crystal & system & functional & remark & Bader atomic charge Q of the attacked germanium centre [e] & partial charge (Bader) on the leaving O [e] \\
\hline
amorphous GeO2 & reaction Ge-O + H2O → Ge-OH + H-O of one molecule with one Ge-O bond, at one 1.75 Å bond picked as typical, with the attacked Ge bonded to 4 O, and the leaving O to 2 Ge at an angle of 122° to the bond, before the molecule comes & r²SCAN+rVV10 & a learned potential made the glass & 2.50 & -1.25 \\